DFT results

near-interfacial V_O defect with one N atom added, a-HfO2 on a-InGa3Zn2O8, at a depth of 1.4 Å in amorphous InGa3Zn2O8 from interface 1 by HISS (remark: one site in one model; the glass itself may hold the carrier; the passivant doesn't stay bonded at the defect; the defect moves or rebonds away from this site; a nearby site is lower; a lower state of another sort isn't counted; includes a wider rearrangement of the stack; an unsure charge correction; its depth differs with its charge; the same calculation in HSE06 missed its lab check) -> Fermi level above the amorphous InGa3Zn2O8 VBM at which charge states +4 and +3 have equal formation energy 2.99 eV
near-interfacial V_O defect with one N atom added, a-Al2O3 on a-InGa3Zn2O8, at a depth of 0.3 Å in amorphous InGa3Zn2O8 from interface 1 by HISS (remark: one site in one model; the glass itself may hold the carrier; the passivant doesn't stay bonded at the defect; a nearby site is lower; a lower state of another sort isn't counted; includes a wider rearrangement of the stack; an unsure charge correction; its depth differs with its charge; the same calculation in HSE06 missed its lab check) -> Fermi level above the amorphous InGa3Zn2O8 VBM at which charge states +5 and +4 have equal formation energy 0.82 eV